Calculated properties

We ran r²SCAN on K₂Be₅H₁₂ (P1) and found that its theoretical band gap is 5.34 eV. When CuAlSe2 (I-42d) is measured, the band gap is 2.65 eV (chalcopyrite, 110 K). We ran r²SCAN on chalcopyrite CuAlSe₂ and found that its theoretical band gap is 1.51 eV.